Calculated properties

rev-vdW-DF2 gives Ru(EtCp)(dmpd) adsorbed on Ru(0001) precovered with 1.3 dmpd per nm² (1.59 nm² cell, dmpd: 2,4-dimethylpentadienyl) (remark: this method missed its lab check on clean surfaces; it binds differently on the clean surface) an adsorption energy penalty vs. the clean surface (positive = weaker binding) of 0.33 eV.